DFT results

ZrAuGa2 intermetallic in P4/mmm
functional: HSE06
bulk elastic modulus: 124 GPa

NaAg2Cl3 in I4/mmm
functional: HSE06
bulk elastic modulus: 36 GPa

CuInO4Si in Imma
functional: PBEsol
bulk elastic modulus: 140 GPa

cubic tin monophosphide
functional: PBEsol
bulk elastic modulus: 83 GPa